Simulation summary

Within rev-vdW-DF2//r2SCAN+rVV10, the reaction Al* + 3 F* + 3 CF3COOH(g) → Al vacancy + Al(CF3COO)3(g) + 3 HF(g) at a top Al atom (originally bonded to 3 F and 3 O) on fluorinated α-Al2O3(0001) with 10.2 F/nm² (rebuilt surface structure, A_cell = 1.37 nm²) (remark: r2SCAN+rVV10 missed its lab check on which materials etch; the surface has many rebuilt forms, and lower ones may exist) is found to have an overall reaction energy per atom removed of 4.20 eV.
Within DFT (r2SCAN), a Zn atom (bonded to 5 O; to 4 O without the defect; 2.68 Å from the defect) at interstitial H (charge -1; as a hydroxyl; nearest metals Zn at 2.4 Å, Zn at 2.7 Å, Zn at 2.7 Å, In at 2.8 Å and In at 2.9 Å) in amorphous In-Zn mixed oxide with a molar In-to-Zn ratio of 1:3 (remark: not checked against measurements; a learned potential made the glass; it may ionize in a larger cell; metals trap two of the electrons, and in HSE06 such forms are almost never as stable as charge +1; includes a lasting rearrangement of the glass; without the cell's charged background, about 0.2 eV higher per unit of positive charge; with the core hole its sign may differ) is found to have an initial-state Zn 1s binding-energy shift (relative to its element's mean in the defect-free film) of -0.25 eV and an initial-state Zn 1s binding-energy shift (relative to the same atom without the defect) of -0.17 eV.